PBEsol on HSE06 geometries run on 4H-carborundum, Sc(Si)–P(Si) complex, 4H polytype, charge state +1, S = 1/2, both on quasi-cubic Si sites, approximately C1 symmetry finished: net spin on all the C atoms = 0.84 electrons, net spin on all the P atoms = 0.00 electrons, net spin on all the Sc atoms = 0.10 electrons, net spin on all the Si atoms = 0.06 electrons